DFT results

Within TASK on r²SCAN geometries, Bi-doped SiGe (F-43m, 8.7×10²⁰ cm⁻³, 3.7% of Ge sites substituted) (ordered alloy, neutral dopants in a periodic supercell, undoped r2SCAN lattice parameters, without SOC) (remark: not checked against measurements) is found to have a Fermi level above the conduction band edge (undoped host with as many electrons in rigid bands) of 0.265 eV and a density of states at the Fermi level (undoped host with as many electrons in rigid bands) of 5e+21 per eV per cm³. Within DD-r²SCAN, Os incorporated on the Si sublattice in β-trisilicon tetranitride in P6₃/m, #176 (net magnetization 1 μB (q = -1), 0 μB (q = -2), metastable geometry for q = -1) (remark: one charge is never the lowest (negative U); the spin is unsure; such values missed their lab check) is found to have a vertical emission energy if radiative (electron capture at charge -1) of 3.58 eV, a vertical photoionization energy (electron release from charge -2) of 5.24 eV, a vertical emission energy if radiative (hole capture at charge -2) of 1.71 eV and a vertical photoionization energy (hole release from charge -1) of 3.38 eV. AlMe3 adsorbed on fluorinated monoclinic HfO2(-111), with 18.3 F per nm² (undissociated, 0.76 molecules/nm²) was studied in rev-vdW-DF2//r²SCAN+rVV10 (remark: not checked against measurements; partly dissociated, with a bond stretched by over 18%; counts from the monomer, though the vapour can be largely dimers; the surface is metastable, as it has a lower form; at best metastable, as a reacted form is lower in r2SCAN+rVV10; a bond of the surface opens), where its adsorption energy (negative if bound) equals -0.63 eV. Within transition-state theory on ωB97M(2)//PBE0-D3(BJ), the gas-phase reaction Mo(NtBu)2(OiPr)2 → Mo(NtBu)2(OH)(OiPr) + propene (remark: not checked against measurements) is found to have a log10 of the high-pressure rate constant in s⁻¹ (200 °C) of -13.3, a log10 of the high-pressure rate constant in s⁻¹ (300 °C) of -8.6 and a log10 of the high-pressure rate constant in s⁻¹ (400 °C) of -5.2.